[PET-OMat-S+D3(BJ) (machine-learned potential)] Bi4Sb2Te9 in Cm: bulk modulus B = 36 GPa
[optB86b-vdW] O1-nickel(IV) oxide in #164, -3% uniaxial strain along [0001] (remark: doubtful: it relaxed to a cell whose proportions differ from the given one's by over 8%): V/N = 10 Å³/atom
[DFT (r2SCAN)] CoCr in #62, at 10 GPa: longest Cr–X distance (X = first-shell neighbor) = 2.492 Å, dilatation ΔV/V = -3.207 %
[DFT (LDA)] GaZnTiMg in #47: V/N = 15 Å³/atom
[DFT (PBEsol)] BaSrGeS4 in P21/m, -2.4% uniaxial strain along [100]: V/N = 26 Å³/atom
[DFT (r2SCAN)] CuNiSr2 in #194: C33 = 37.31 GPa, C44 = 4.64 GPa, ν_VRH = 0.317, polycrystalline longitudinal sound velocity = 3.143 km s⁻¹, isotropic aggregate VS = 1.627 km s⁻¹, Debye temperature derived from elastic moduli = 174.6 K
[DFT (PBEsol)] In3ScSr2O8 in #166 (remark: doubtful): directional harmonic mean hole mass ⟨1/mh*⟩⁻¹ = 2.191 m_0
[optB88-vdW] NbHfSiGe in #11: N(E) within ~0.2 eV of EF = 0.451 states/eV per atom